compound & space group & case & method & remark & result \\
\hline
Cl/Ge(110) & - & reaction Ge2H6(g) + Cl* → GeH3* + GeH3Cl(g) (exchange with a surface group; the two bonds swap partners) at a surface Ge atom, 1.36 nm² simulation cell & r2SCAN+rVV10 & includes the strain of a crowded layer; other bonds change too; the saddle covers only a later part of the step & ZPE(TS) − ZPE(adsorbed state) 0.03 eV; change in the transition-state energy on including ZPE, versus separated reactants 0.04 eV \\
reaction chd* → cyclo[CH2CHCHCHCHCH]* + H* on Rh(111) precovered with 1.9 (EtCp) per nm² & - & 1.57 nm² cell, chd: 1,3-cyclohexadiene & harmonic transition-state theory on rev-vdW-DF2 & this method missed its lab check on clean surfaces' barriers; any barrier to entering the layer is left out; may be too fast, as any rise to the separated fragments isn't counted & log10 of the reactive sticking coefficient at 300 °C, neglecting site blocking by the layer 0.0 \\
intermediate in the gas-phase ligand-exchange reaction WBr5 + TiCl4 → WBr4Cl + TiBrCl3 & - & doublet intermediate bearing both the old and the new bond & PW6B95-D3(BJ)//ωB97X-D3(BJ) & not checked against measurements; strong spin-orbit coupling is left out & enthalpy change from the free reactants at 298 K -44.1 kJ mol⁻¹ \\
AlH(CH3)2* → Al(CH3)2* + H* on Al/Ni-terminated NiAl(110) with 3.0 Me-amd per nm² & - & 1.64 nm² cell, Me-amd: N,N'-dimethylacetamidinate & RPBE//rev-vdW-DF2 & this method puts whole depositions too far uphill & ΔE_rxn (species adsorbed separately) -0.80 eV \\
wurtzite GaN & No. 186 & interstitial tantalum atom, total magnetic moment 1 μB for q = +2 and 0 μB for q = +1, metastable configuration at q = +2 & HSE06 & the same atoms are lower as another defect; other motions may carry the capture; such barriers missed their lab check, and real ones can be far lower & ΔE_b for h⁺ capture (Marcus), initial charge state +1 0.44 eV \\
clean Ta(110) surface & - & N atom (in C6H18N3Ti; bonded to 2 C and Ti, and to Ta of the surface; one of 2 alike) of the adsorbed product of the step Ti(NMe2)4 → Ti(NMe2)3* + NMe2*, adsorbed at a surface density of 0.81 × 10¹⁴ per cm² & RPBE ΔSCF on r2SCAN+rVV10 geometries & its lab check passed, but had no case like this; the product may have lower forms & N 1s binding energy (referenced to the Fermi level, calibrated to one measured line) 398.60 eV \\
a single Ag adatom on W(110) under 3% of biaxial compression & - & - & RPBE & not checked against measurements & adatom migration barrier for hopping in the most favourable direction 0.154 eV \\
amorphous mixed oxide of indium, gallium and zinc in the atomic proportions 2:1:2 & - & Zn atom (neighbours O at 1.90, 1.96, 2.03 and 2.08 Å; nearest metal Zn at 2.68 Å; 3.79 Å from the defect) at interstitial H (charge +1; as a hydroxyl; nearest metals Zn at 2.4 Å, Zn at 2.5 Å, Zn at 2.5 Å, In at 2.6 Å and In at 3.0 Å) & LAK on r2SCAN geometries & such values missed their lab check; a learned potential made the glass; includes a lasting rearrangement of the glass & C_Q(⁶⁷Zn) 17.9 MHz; electric field gradient asymmetry parameter 0.83 \\
Zr at the coincidence interface of Ir(111) with cubic (3C) SiC(111) terminated by Si & - & substituting at the most open Ir lattice site, areal density one solute per 0.77 nm², 4:3 cell matching, rotation angle 30°, SiC in-plane strains of 1.9% and 1.9% & r2SCAN & not checked against measurements; an idealized interface, with no sites tried inside the SiC & dopant or impurity segregation energy, bulk Ir substitutional site as zero (negative if trapped) -0.85 eV \\
AlN(0001) with NH2 on three in four of the top Al atoms and NH3 on the rest & - & recoil ejection of NH2 from the surface, COM kick to NH2 along the outward normal, E_recoil = 5.31 eV, 1 N-Al bond to slab, group's N at depth 0.57 Å from topmost atom, A_cell = 1.00 nm², T = 0 K, one run & r2SCAN molecular dynamics & - & attractive force drawing NH2 back to the surface after 75.41 fs 0.31 eV/Å; attractive force drawing NH2 back to the surface after 93.41 fs 0.22 eV/Å \\
tetragonal GeO2 & - & boron at the oxygen position & G0W0 from r2SCAN + r2SCAN relaxation energies & the host's gap may be too narrow; not converged with the cell's size; not checked against measurements & (+1/+3) level relative to the valence band maximum 3.32 eV \\
SiF3-PH2 + H2O, Si-P bond cleavage in aqueous solution (cluster model of phosphorus-doped silicon) & - & 3 additional explicit water molecules, pure water, associative mechanism & LC-ωPBE-D3(BJ)/SMD//B3LYP-D4 & this method missed its lab check; in ωB97M-V/SMD it lies below a neighboring minimum, so is no barrier from that side & G(TS2) − G(separated reactants) for H transfer at 25 °C 5.9 kJ mol⁻¹ \\
antipolar orthorhombic (Pbca) Hf0.5Zr0.5O2 with Sc on 12.5% of the cation sites and Mo on 6.25% of the cation sites & - & stress-free, one quasi-random Hf13Zr13Sc4Mo2O64 cell & HSE06 on r2SCAN+rVV10 geometries & not checked against measurements & E_HOMO − E_HOMO(polar Pca2_1 phase), anion-aligned -0.11 eV; anion-aligned conduction band edge, with the polar Pca21 phase's conduction band edge as zero -0.11 eV \\
rock-salt MgO & - & boron at the magnesium position, net spin moment: 1 μB for charge 0, 0 μB for charge -1 & HSE06 & - & ΔQ (0/-1) 4.11 amu^½ Å; maximum ionic displacement between the 0 and -1 charge states 0.63 Å \\
hydroxylated α-Al2O3(0001) surface with 15.3 bridging OH groups per nm² & - & band of the bend of OH bonded to two Al (mixed with the bend of OH bonded to two Al and Ti; the 3rd highest in wavenumber of 3 such; 2 modes per cell) at the reacting site after the step O-SiMe3* + TiCl4 → O-TiCl3* + SiMe3Cl (earlier: SiMe3(NMe2) binds at O-H and loses NMe2 as HNMe2), slab model with a cell area of 1.4 nm² & PBEsol & such values missed their lab check in r2SCAN+rVV10; the product may have lower forms; less sure, as it couples to atoms that were held & intensity-weighted average harmonic wavenumber 787 cm-1 \\
amorphous mixed oxide of indium, gallium and zinc in the atomic proportions 1:1:2 & - & O atom (bonded to 2 Ga and 1 Zn; 3.15 Å from the defect) at an O vacancy (charge 0; the missing O was bonded to 1 In and 2 Zn; nearest metals Zn at 1.9 Å, Zn at 2.0 Å, Ga at 2.7 Å, In at 2.7 Å and Zn at 3.5 Å) & HSE06 on r2SCAN geometries & such values missed their lab check; a learned potential made the glass & ¹⁷O quadrupole coupling C_Q (eQV_zz/h) 5.37 MHz \\
monoclinic HfO2 & - & complex formed by an interstitial copper atom and zirconium at the hafnium position, charge 0, spin 1/2, about C1 symmetry, nucleus: Hf with 7 O at 2.04 to 2.28 Å, 3.45 Å from the atom with the most spin & r2SCAN on HSE06 geometries & hardly checked against measurements for such a metal; this charge is never the stable one; the isotropic part lacks core polarization & Hf-177 isotropic HFCC 38.1 MHz; ¹⁷⁷Hf anisotropic hyperfine parameter b (A∥ = a + 2b) 1.03 MHz \\
reaction HCl* → Cl* + H* on Si-terminated CoSi2(111) precovered with 9.9 Cl per nm² & - & periodic surface cell of 1.12 square nanometres & harmonic transition-state theory on optB88-vdW//rev-vdW-DF2 & the same calculation in rev-vdW-DF2 missed its lab check on clean surfaces' barriers; the layer has a lower arrangement that the search missed; the surface itself rearranges; counts from the reactant's rearranged layer; may include a further rebuilding of the surface & log10 of the reactive sticking coefficient at 300 °C, neglecting site blocking by the layer -10.2 \\
Zn on Hf's site near the interface of amorphous HfO2 on amorphous InGaZnO4 & - & 0.5 Å into the amorphous HfO2 from interface 2, at a site bonded to 8 O & TASK & one site in one model; shallow levels aren't counted; includes a wider rearrangement of the stack & stable charge state at the a-InGaZnO4 VBM 2 e; stable charge q with the Fermi energy at the amorphous InGaZnO4 conduction-band edge -2 e \\
clean Co(0001) surface & - & Br atom (bonded to Hf, and to 3 Co of the surface; one of 2 alike) of intact adsorbed HfBr4, adsorbed at a surface density of 1.19 × 10¹⁴ per cm² & r2SCAN+rVV10 & - & d(Br–Hf) 2.68 Å; shortest Br–Co_surf bond distance 2.68 Å; distance from Br to the farthest surface Co atom bonded to it 2.84 Å; height above the topmost non-hydrogen atom of the adsorbate-free surface 2.4 Å \\
cubic diamond (C) & - & substitutional ruthenium atom, charge +1, spin 1/2, about D2d symmetry, nucleus: C with 3 C at 1.51 to 1.52 Å and 1 Ru at 1.82 Å, 1.82 Å from the atom with the most spin, mean of 4 alike & HSE06 & - & A_iso(¹³C) -14.1 MHz; dipolar part of the ¹³C hyperfine interaction, (A∥ − A_iso)/2 1.35 MHz; integrated spin magnetization in the atom's Voronoi volume 0.005 electrons; net s-electron spin within the atom's projector augmented-wave sphere -0.002 electrons; integrated p spin density inside the atomic PAW sphere -0.010 electrons \\
cleavage of the Si–Si bond in the Si cluster model Si(OH)3-SiH2SiH3 by aqueous F⁻ & - & associative attack at 1 molar etchant, with 3 more water molecules included explicitly & ωB97M-V/SMD//B3LYP-D4 & this method missed its lab check & Gibbs free energy barrier at 25 °C (largest rise from the reactants or any preceding minimum) 39.1 kJ mol⁻¹; log10(k_Eyring/s⁻¹) per bond at 25 °C with 1 mol/L etchant 5.9; log10 of the bimolecular Eyring rate constant per bond (L mol⁻¹ s⁻¹, 25 °C, dilute limit) 5.9 \\
aqueous-phase hydrolysis of the Si-Ge linkage by water in the Si(GeH3)(OH)2-GeH3 cluster representing SiGe & - & 4 additional explicit water molecules, pure water, associative mechanism & ωB97M-V/SMD//B3LYP-D4 & this method missed its lab check & Gibbs free energy of the reactant complex relative to the separated reactants at 25 °C 15.1 kJ mol⁻¹; first transition-state free energy referenced to the reactants at infinite separation (silicon–oxygen bond formation, 25 °C) 58.4 kJ mol⁻¹; free-energy difference at 25 °C (first intermediate, an adduct, minus separated reactants) 57.8 kJ mol⁻¹; Gibbs energy of the Si–Ge cleavage/H-transfer transition state TS2 at 25 °C relative to the reactants at infinite separation 69.4 kJ mol⁻¹; relative free energy of the bond-cleaved second intermediate bearing a new group on its center (25 °C, sum of isolated reactants set to zero) 49.3 kJ mol⁻¹; Gibbs free energy of the product complex relative to the separated reactants at 25 °C -78.9 kJ mol⁻¹ \\
surface step Si3H8* → SiH3SiHSiH3* + H* on the Ni termination of δ-Ni2Si(100) (cell axes b < a < c) covered beforehand with 2.9 PF3 per nm² & - & periodic surface cell of 1.05 square nanometres & optB88-vdW//rev-vdW-DF2 & the same calculation in rev-vdW-DF2 missed its lab check on clean surfaces' barriers; the layer rearranges into a higher form than its reference, and a lower one may exist & transition-state level on the energy profile, with the gas-phase reactant as zero -2.77 eV; ΔE_TS relative to the clean surface (gas-phase reference for both) -0.03 eV \\